First-principles data

formula  symmetry  system  theory  remark  result
SiO$_{2}$ (amorphous, surface OH: 4.1 nm⁻²)  -  band of the bend of OH bonded to Hf (mixed with the torsion of OH bonded to Si; one mode per cell) at the reacting site before the step O-H* + O-Hf(OH)3* → (O)2Hf(OH)2* + H2O (earlier: HfCl4 binds at O-H and loses Cl as HCl, then H2O replaces the grafted group's Cl with OH, releasing HCl (three times)), 1.5 nm² cell  rev-vdW-DF2  such values missed their lab check in r2SCAN+rVV10; one small patch, and a learned potential made the glass; less sure, as it couples to atoms that were held  ω$_{harm}$ 637 cm^-1
ferroelectric LiTaO$_{3}$  R3c, No. 161  lithium-site nickel (NiLi)  DFT-r2SCAN  -  net atomic charge of Ni from Bader analysis, defect charge state +3 1.57 e; net atomic charge of Ni from Bader analysis, defect charge state +2 1.46 e; net atomic charge of Ni from Bader analysis, defect charge state +1 1.31 e; net atomic charge of Ni from Bader analysis, defect charge state -1 0.49 e
Nb3Al  Pm-3n  antisite disorder, long-range order parameter 0.75, where 1 is ordered and 0 random, atoms at rest, averaged over directions  LDA + Kubo-Greenwood on PBEsol geometries  not checked against measurements  electrical resistivity in the T → 0 limit 82.1 μΩ-cm
single Fe atom adsorbed on Os(0001)  -  -  r2SCAN+rVV10  -  nearest-neighbor Os distance at the saddle point of the minimum-barrier hop 2.39 angstrom; adatom height at the transition state of the easiest hop, relative to the clean surface's outermost atom 1.92 angstrom; Bader charge at the saddle point of the lowest-barrier hop 0.48 e; magnitude of the adatom's Hirshfeld spin moment at the transition state of the lowest-barrier hop 3.33 μB
Ti2AlC  P63/mmc  interstitial N, under 1 bar each of NH3 and H2, if no compound forms  PBEsol on rescaled r2SCAN geometries  not checked against measurements; beyond the dilute limit, so only a formal value  log10 of the nitrogen solubility (atoms per host atom) at 100 °C 7.5; log10 of the nitrogen solubility (atoms per host atom) at 400 °C 4.5; log10 of the nitrogen solubility (atoms per host atom) at 800 °C 3.2
polar orthorhombic (Pca21) HfO$_{2}$ with Be on 3.12% of the cation sites and compensating vacancies on 1.56% of the O sites  -  (001) film at 0% biaxial strain, one quasi-random Hf31BeO63 cell, lowest unconstrained path found for polarization reversal in 32 formula units  DFT (LDA)  not checked against measurements  ferroelectric switching barrier 44.4 meV per formula unit
the reaction CH3* → CH2* + H* on Ir(211) precovered with 8.2 CH3 per nm²  -  1.09 nm² cell  optB88-vdW//rev-vdW-DF2  not checked against measurements; the layer rearranges into a higher form than its reference, and a lower one may exist  ΔE$_{r}$ (each adsorbed species calculated separately) 0.04 eV
SiH$_{4}$ on the (321) surface of molybdenum precovered with 6.3 bromine atoms per nm²  -  1.11 nm² cell  rev-vdW-DF2  the layer rearranges into a higher form than its reference, and a lower one may exist; an adsorbed state may be short-lived; it may split as it lands  closest Si(ads)–Mo(surf) contact 2.47 angstrom; closest H(ads)–Mo(surf) contact 1.82 angstrom; longest Si-H bond length in the adsorbate 1.74 angstrom
interstitial H in amorphous In2O3 (in cells of 150 atoms)  -  150-atom sample no. 6  r2SCAN + transition-state theory  a learned potential made the glass; the activation energy is too high, to judge by measurements on In-Ga-Zn oxides  diffusion activation energy of the defect (charge state +1, 100–400 °C) 1.45 eV; log10 of the diffusion pre-exponential factor D$_{0}$ in cm²/s, charge state +1, 100 to 400 °C -0.8
corundum (Al$_{2}$O$_{3}$)  -  aluminum-site lead (PbAl), charge 0, spin 1/2, about C3 symmetry, nucleus: Al with 6 O at 1.82 to 1.99 Å, 2.95 Å from the atom with the most spin, mean of 3 alike  PBEsol on HSE06 geometries  -  ²⁷Al quadrupolar coupling constant -2.93 MHz; spin density integrated over the atom's Voronoi cell -0.001 electrons
polar orthorhombic (Pca21) ZrO$_{2}$ with Tb on 6.25% of the cation sites and compensating vacancies on 1.56% of the O sites  -  stress-free, one quasi-random Zr30Tb2O63 cell, uniform polarization reversal with oxygen crossing the cation planes, through Pbcm  DFT (LDA)  not checked against measurements  ferroelectric switching barrier 143.5 meV per formula unit; relative energy of the reversed state (initial state = 0, dopants not redistributed) 14.1 meV per formula unit; c-axis spontaneous polarization, half the polarization change on switching 67.9 μC cm⁻²
BaTiO$_{3}$-based perovskite alloy with 1 Na on the Ba sublattice and 1 Ta on the Ti sublattice per 8 formula units  -  one quasi-random cell, stress-free, space group Cm, pseudocubic axes a ≤ b ≤ c  DFT-PBEsol  the same calculation in r2SCAN+rVV10 missed its lab check; the cell is polar, so this may be a frozen ferroelectric's response  soft-mode frequency along the a axis 159 cm^-1; frequency of the soft mode polarized along b 159 cm^-1; soft-mode wavenumber along c 159 cm^-1; proportion of the ionic dielectric response along a arising from the soft phonon 0.19; relative contribution of the soft mode to the lattice dielectric constant along b 0.19; fraction of the c-axis ionic permittivity due to the soft mode 0.11
rhombohedral YOF  -  yttrium-site nickel (NiY)  r2SCAN with HSE06 band edges  this method missed its lab check on levels  zero-phonon line for electron capture in charge state 0 4.27 eV; Franck–Condon shift for electron capture at charge 0 1.27 eV; mean phonon energy E$_{ph}$ for capture of an electron by the 0 charge state 63 meV; S (Huang–Rhys, lower bound) for e⁻ capture at q = 0 20.2; classical energy barrier to non-radiative electron capture by the defect in charge state 0 1.76 eV; emission FWHM at room temperature for electron capture in charge state 0 0.73 eV
non-crystalline GeO$_{2}$  -  one HF molecule, at one cell's bottleneck, in a ring of 11 Ge and 11 O atoms, centred 2.02 Å from the nearest atom of the undisturbed glass, closest contact H to O 1.41 Å  PBE0-D3(BJ) on r2SCAN+rVV10 geometries  not checked against measurements; a learned potential made the glass  permeation energy barrier ΔE$_{perm}$ (top of the easiest pathway through the glass, with the free gas as zero) 0.41 eV; E$_{a}$ for diffusion (highest transition state on the easiest route through the glass vs. the most stable site) 0.85 eV
the gas-phase reaction Ir(C5Me5)(chd) → Ir(C5Me5) + chd  -  chd: 1,3-cyclohexadiene  a collision-limit estimate on ωB97M(2)//PBE0-D3(BJ)  not checked against measurements  upper limit of log10 k∞ (k∞ in s⁻¹) at 200 °C -32.7; upper limit of log10 k∞ (k∞ in s⁻¹) at 300 °C -23.3; upper limit of log10 k∞ (k∞ in s⁻¹) at 400 °C -16.7
H-terminated Ge(001)-(2×1)  -  reaction BCl3(g) + H* → BCl2* + HCl(g) (exchange with a surface group; the two bonds swap partners) at a surface Sn atom next to Ge, 2.56 nm² cell  transition-state theory on ωB97M-V//r2SCAN+rVV10  not checked against measurements  lg(r/s⁻¹) per free surface site, gas → TS, 1 Torr, 300 °C -9.9; lg(r/s⁻¹) per free surface site, gas → TS, 1 Torr, 400 °C -8.0; lg(r/s⁻¹) per free surface site, gas → TS, 1 Torr, 500 °C -6.6; log k (base 10, s⁻¹) referenced to the adsorbed state, T = 300 °C -1.0; log k (base 10, s⁻¹) referenced to the adsorbed state, T = 400 °C 1.1; log k (base 10, s⁻¹) referenced to the adsorbed state, T = 500 °C 2.7